DFT results

Pd8AlSi2 (C2/m); r2SCAN; reflectance (450 nm) 52 %; reflectance (550 nm) 55 %; reflectance (633 nm) 55 %; reflectance (650 nm) 55 %
CuIrZr2 (#225); r2SCAN; reflectance (450 nm) 29 %; reflectance (550 nm) 39 %; reflectance (633 nm) 56 %; reflectance (650 nm) 60 %
YbPdSb (F-43m); r2SCAN; reflectance (450 nm) 38 %; reflectance (550 nm) 32 %; reflectance (633 nm) 28 %; reflectance (650 nm) 27 %
Co4NbRu (#216); r2SCAN; reflectance (450 nm) 54 %; reflectance (550 nm) 60 %; reflectance (633 nm) 58 %; reflectance (650 nm) 59 %
PbYb2 (#194); r2SCAN; reflectance (450 nm) 56 %; reflectance (550 nm) 56 %; reflectance (633 nm) 50 %; reflectance (650 nm) 49 %
Pd5Pt2Ta (#55); r2SCAN; reflectance (450 nm) 61 %; reflectance (550 nm) 64 %; reflectance (633 nm) 66 %; reflectance (650 nm) 66 %
ScZr3 (P63/mmc); r2SCAN; reflectance (450 nm) 60 %; reflectance (550 nm) 63 %; reflectance (633 nm) 58 %; reflectance (650 nm) 58 %
HfIrPdTi (#216); r2SCAN; reflectance (450 nm) 26 %; reflectance (550 nm) 41 %; reflectance (633 nm) 53 %; reflectance (650 nm) 55 %
BaIn2Pd5 (#71); r2SCAN; reflectance (450 nm) 57 %; reflectance (550 nm) 59 %; reflectance (633 nm) 60 %; reflectance (650 nm) 60 %
AlCEr3 (#221); r2SCAN; reflectance (450 nm) 52 %; reflectance (550 nm) 46 %; reflectance (633 nm) 42 %; reflectance (650 nm) 42 %
thorium monoarsenide (#225); r2SCAN+rVV10; reflectance (450 nm) 28 %; reflectance (550 nm) 20 %; reflectance (633 nm) 19 %; reflectance (650 nm) 19 %
Ba2BiGePd6 (#12); r2SCAN; reflectance (450 nm) 51 %; reflectance (550 nm) 51 %; reflectance (633 nm) 50 %; reflectance (650 nm) 50 %
BaIn2LaRu (#123); r2SCAN; reflectance (450 nm) 45 %; reflectance (550 nm) 46 %; reflectance (633 nm) 41 %; reflectance (650 nm) 41 %
AlFeV6 (#200); r2SCAN; reflectance (450 nm) 59 %; reflectance (550 nm) 64 %; reflectance (633 nm) 66 %; reflectance (650 nm) 67 %
FeNb2V3 (#194); r2SCAN; reflectance (450 nm) 59 %; reflectance (550 nm) 61 %; reflectance (633 nm) 62 %; reflectance (650 nm) 62 %
CuRu2Sc4Zn (#166); r2SCAN; reflectance (450 nm) 45 %; reflectance (550 nm) 49 %; reflectance (633 nm) 44 %; reflectance (650 nm) 45 %
Y3Au7Sn3 (P63/m); r2SCAN; reflectance (450 nm) 53 %; reflectance (550 nm) 54 %; reflectance (633 nm) 58 %; reflectance (650 nm) 59 %
Cu2Au4Al (I4/mmm); r2SCAN; reflectance (450 nm) 54 %; reflectance (550 nm) 62 %; reflectance (633 nm) 71 %; reflectance (650 nm) 73 %
CrGa3Sc2 (#194); r2SCAN; reflectance (450 nm) 50 %; reflectance (550 nm) 49 %; reflectance (633 nm) 53 %; reflectance (650 nm) 54 %
Th2NiB10 (Pbam); r2SCAN; reflectance (450 nm) 36 %; reflectance (550 nm) 33 %; reflectance (633 nm) 47 %; reflectance (650 nm) 48 %
GaRhTa (#189); r2SCAN; reflectance (450 nm) 55 %; reflectance (550 nm) 55 %; reflectance (633 nm) 56 %; reflectance (650 nm) 56 %
Ag5AuSc6 (#65); r2SCAN; reflectance (450 nm) 37 %; reflectance (550 nm) 30 %; reflectance (633 nm) 44 %; reflectance (650 nm) 48 %
MoPd3 (R-3m); r2SCAN; reflectance (450 nm) 69 %; reflectance (550 nm) 70 %; reflectance (633 nm) 70 %; reflectance (650 nm) 70 %
GaMgPdSc (#216); r2SCAN; reflectance (450 nm) 28 %; reflectance (550 nm) 41 %; reflectance (633 nm) 55 %; reflectance (650 nm) 58 %